Calculated properties

aqueous species Zr(OH)<sub>6</sub>²⁻, octahedral structure, 2S + 1 = 1 by ωB97M-V/SMD//B3LYP-D4 with no outer waters -> lowest Wiberg bond order from Zr to hydroxide 0.60, highest Wiberg bond order from Zr to hydroxide 0.64
[Zr(OH)<sub>4</sub>(H<sub>2</sub>O)<sub>2</sub>](aq), distorted octahedral, S = 0 by ωB97M-V/SMD//B3LYP-D4 with no outer waters -> lowest Wiberg bond order from Zr to hydroxide 0.70, highest Wiberg bond order from Zr to hydroxide 0.83, lowest Wiberg bond order from Zr to water 0.25, highest Wiberg bond order from Zr to water 0.27